Calculated properties

Formula; Theory; Remark; Result
interstitial H in amorphous In-Ga-Zn oxide (In:Ga:Zn = 2:1:2); DD-PBE0; "a learned potential made the glass; not checked against measurements; some of its traps are shallow in r2SCAN, and may ionise in a larger cell"; standard deviation over samples of the transition level (+1/-1, between each charge's most stable site) 0.11 eV
hydrogen interstitial (H_i) in amorphous Ga-Zn oxide with Ga:Zn = 1:2; HISS; "a learned potential made the glass; not checked against measurements"; "standard deviation over samples of the transition level (+1/-1, between each charge's most stable site, counting only the hydride at -1) 0.23 eV; standard deviation over samples of the transition level (+1/-1, between each charge's most stable site) 0.25 eV"
a-In-Ga-Zn-O (In:Ga:Zn = 1:3:6) containing an H_i defect; HSE06 (relaxed in HSE06); "a learned potential made the glass; not checked against measurements; the RPA puts such levels lower in energy"; standard deviation over samples of the transition level (+1/-1, between each charge's most stable site, counting only the hydride at -1) 0.18 eV
hydrogen interstitial (H_i) in amorphous In-Ga oxide with In:Ga = 1:1; HISS; "a learned potential made the glass; not checked against measurements; some of its traps are shallow in r2SCAN, and may ionise in a larger cell"; standard deviation over samples of the transition level (+1/-1, between each charge's most stable site) 0.21 eV
an O vacancy in amorphous In-Ga oxide (In:Ga = 2:1); HISS; "a learned potential made the glass; not checked against measurements; some of its traps are shallow in r2SCAN, and may ionise in a larger cell"; standard deviation over samples of the transition level (+2/0, between each charge's most stable site) 0.13 eV
a-In-Ga-Zn-O (In:Ga:Zn = 5:1:6) containing an H_i defect; HSE06 hybrid DFT; "a learned potential made the glass; not checked against measurements; the RPA puts such levels lower in energy; some of its traps are shallow in r2SCAN, and may ionise in a larger cell"; standard deviation over samples of the transition level (+1/-1, between each charge's most stable site) 0.12 eV
H_i in amorphous InGaZnO4; HSE06 (relaxed in HSE06); "a learned potential made the glass; not checked against measurements; the RPA puts such levels lower in energy; some of its traps are shallow in r2SCAN, and may ionise in a larger cell"; standard deviation over samples of the transition level (+1/-1, between each charge's most stable site) 0.17 eV
a-In-Ga-Zn-O (In:Ga:Zn = 2:3:1) containing an H_i defect; r2SCAN meta-GGA; "a learned potential made the glass; not checked against measurements; the RPA puts such levels lower in energy"; standard deviation over samples of the transition level (+1/-1, between each charge's most stable site, counting only the hydride at -1) 0.09 eV
oxygen vacancy in amorphous In–Ga–O (In:Ga = 3:1); r2SCAN meta-GGA; "a learned potential made the glass; not checked against measurements; the RPA puts such levels lower in energy; some of its traps are shallow in r2SCAN, and may ionise in a larger cell"; standard deviation over samples of the transition level (+2/0, between each charge's most stable site) 0.12 eV
a-In-Ga-Zn-O (In:Ga:Zn = 3:1:2) containing an H_i defect; HSE06 hybrid DFT; "a learned potential made the glass; not checked against measurements; the RPA puts such levels lower in energy; some of its traps are shallow in r2SCAN, and may ionise in a larger cell"; standard deviation over samples of the transition level (+1/-1, between each charge's most stable site) 0.14 eV
a-In-Ga-Zn-O (In:Ga:Zn = 10:1:1) containing an H_i defect; HSE06 (relaxed in HSE06); "a learned potential made the glass; not checked against measurements; the RPA puts such levels lower in energy; some of its traps are shallow in r2SCAN, and may ionise in a larger cell"; standard deviation over samples of the transition level (+1/-1, between each charge's most stable site) 0.12 eV
an O vacancy in amorphous In-Ga-Zn oxide (In:Ga:Zn = 2:1:1); DD-PBE0; "a learned potential made the glass; not checked against measurements"; standard deviation over samples of the transition level (+2/0, between each charge's most stable site) 0.14 eV
a-In-Ga-Zn-O (In:Ga:Zn = 5:1:3) containing an H_i defect; HISS; "a learned potential made the glass; not checked against measurements"; standard deviation over samples of the transition level (+1/-1, between each charge's most stable site, counting only the hydride at -1) 0.17 eV
a-In-Ga-Zn-O (In:Ga:Zn = 1:3:2) containing an H_i defect; r2SCAN meta-GGA; "a learned potential made the glass; not checked against measurements; the RPA puts such levels lower in energy"; standard deviation over samples of the transition level (+1/-1, between each charge's most stable site, counting only the hydride at -1) 0.14 eV